Ni(tmeda)(C2H4)Cl adsorbed on Al-terminated Ni2Al3(10-11), tmeda: tetramethylethylenediamine; rev-vdW-DF2 (remark: some starts fell apart, so it may be short-lived); length of the longest C-N bond within the adsorbed species 1.50 Å; Ni–Cl bond length in the adsorbate 2.57 Å